TaCoPtAl5 (space group Pmm2) by r²SCAN+rVV10 -> E_f -0.46 eV/atom
Fe6In2SnSb (space group P-6m2), on the lattice of Pd6In2SnSb by r2SCAN -> net magnetization 1.62 Bohr magnetons per atom
PtCo3Ni (space group R3m), under uniaxial strain of -1.5% in the [010] direction by PBEsol -> net magnetization 1.22 Bohr magnetons per atom
CoAgInBi (space group Pmn21), under uniaxial strain of -2.25% in the [100] direction by r2SCAN -> cell parameter a 3.243 Å, lattice parameter b 7.196 Å, cell length c 7.002 Å, density 9.971 g/cm^3, average nearest-neighbor distance ⟨dNN⟩ 2.662 Å, shortest bond length from In to its first coordination sphere 2.628 Å